Calculated properties

compound	space group	functional	remark	enthalpy of formation [eV/atom]
TiTa$_{2}$NbCo$_{8}$	P3m1, trigonal	SevenNet-l3i5 (machine-learned potential)	-	-0.27
InAlO$_{3}$	I4/mcm, tetragonal	SevenNet-0+D3(BJ) (machine-learned potential)	-	-2.22
In$_{2}$CO	P3m1, trigonal	SevenNet-l3i5 (machine-learned potential)	-	-0.19
InAl$_{3}$O$_{6}$	Cm, monoclinic	PBE	doubtful: it includes the strain energy of another functional's geometry	-2.56